Computed values

Formula; Symmetry; System; Theory; Result
LaIrC2; #76; -; DFT-r2SCAN; "modulus of elasticity in shear 64 GPa; tensile modulus 171 GPa"
Sr4SnSe2S3; #166; H_i defect; r2SCAN, against HSE06's band edges; "donor transition level below the conduction band minimum 1.20 eV; acceptor ionization energy 1.05 eV; ionization energy of the deepest defect level, measured from the nearer band edge 1.05 eV; formation energy of interstitial H⁺ with the Fermi level at the valence band maximum 0.77 eV"
Ba5Ru9O28; #1; -; DFT-r2SCAN; formation energy -1.68 eV per atom
Hf2Sn; I4/mmm; -; DFT-r2SCAN; volume per atom 21.7 A^3/atom